{"formula": "In3La2Zn2", "sg": "P2_1/m", "case": "neutral V_La (12-fold site), 28-atom supercell", "xc": "DFT (PBEsol)", "D(E) averaged from about 0.4 eV below to about 0.4 eV above EF [states/eV per atom]": 0.638}
{"formula": "gold", "sg": "R-3m", "xc": "r²SCAN+D3(BJ)", "D(E) averaged from about 0.4 eV below to about 0.4 eV above EF [states/eV per atom]": 0.260}
{"formula": "CGaTa2 MAX phase", "case": "Si_C, 1-in-8 replacement", "xc": "r²SCAN+SOC", "D(E) averaged from about 0.4 eV below to about 0.4 eV above EF [states/eV per atom]": 0.382}
{"formula": "NbPV", "sg": "P31m", "case": "Mo_V, 1-in-9 replacement", "xc": "HSE06 hybrid DFT", "D(E) averaged from about 0.4 eV below to about 0.4 eV above EF [states/eV per atom]": 0.347}
{"formula": "CdPPt5", "sg": "P4/mmm", "case": "Ga_Cd, 1-in-4 replacement", "xc": "MGGAC", "D(E) averaged from about 0.4 eV below to about 0.4 eV above EF [states/eV per atom]": 0.338}
{"formula": "P2Pd7SnTe2", "sg": "I4/mmm", "xc": "r²SCAN+SOC", "D(E) averaged from about 0.4 eV below to about 0.4 eV above EF [states/eV per atom]": 0.382}
{"formula": "Y3NbRu4", "sg": "P4/mmm", "case": "Ir substituting for Ru (8-fold site), 1 in 16", "xc": "HISS", "D(E) averaged from about 0.4 eV below to about 0.4 eV above EF [states/eV per atom]": 0.289}
{"formula": "PtTa", "sg": "Pmma", "case": "neutral V_Ta (site 2 of 2), 24-atom supercell", "xc": "r2SCAN meta-GGA", "D(E) averaged from about 0.4 eV below to about 0.4 eV above EF [states/eV per atom]": 0.574}
{"formula": "Al12Mo", "sg": "Im-3", "case": "W_Mo, 1-in-4 replacement", "xc": "r²SCAN+SOC", "remark": "doubtful", "D(E) averaged from about 0.4 eV below to about 0.4 eV above EF [states/eV per atom]": 0.299}
{"formula": "Co8NbTa2W", "sg": "P3m1", "case": "neutral W_Ta (next to 12 Co, 3 Ta and 1 W), 36-atom supercell", "xc": "r2SCAN meta-GGA", "D(E) averaged from about 0.4 eV below to about 0.4 eV above EF [states/eV per atom]": 1.108, "near-EF spin polarization [%]": -27.16, "net magnetic moment of the simulation cell (spin only) [μB]": 42.92, "maximum atom-resolved spin moment [μB]": 1.800}
{"formula": "β-AuTi3", "sg": "Pm-3n", "xc": "MS2", "D(E) averaged from about 0.4 eV below to about 0.4 eV above EF [states/eV per atom]": 1.025}
{"formula": "PtAl8", "sg": "I4/mmm", "case": "neutral He interstitial, 27-atom cell", "xc": "r²SCAN+SOC", "D(E) averaged from about 0.4 eV below to about 0.4 eV above EF [states/eV per atom]": 0.332}